compound	space group	system	theory	density of states within about 0.2 eV of the Fermi energy [states/eV per atom]
hexagonal CaCu5	P6/mmm	on the lattice of CaZn5	RPBE	0.425